Computed values

B₆Ba₇O₁₈Zr (space group R3̄), (101̄1) surface plane, Ba-terminated, with 2 O beneath, from the bulk band edges / DFT-r2SCAN / electron affinity χ: -0.4 eV
MoNaO₅Sb (space group P2₁/c), (100) surface plane, O-terminated, with Na beneath / DFT-r2SCAN / mean in-plane tensile surface stress: -0.3 N/m
alpha-Ga2O3 (space group R-3c), interstitial O / r²SCAN with HSE06 band edges / unpaired electron count at charge +2: 2 / unpaired electron count at charge +1: 1 / unpaired electron count at charge 0: 0.00 / unpaired electron count at charge -2: 0.00
AlN₈Ta₇ (space group Fm3̄m), (331) surface plane, terminated by 2 N, with AlTa₃ beneath / DFT-r2SCAN / WF: 4.1 eV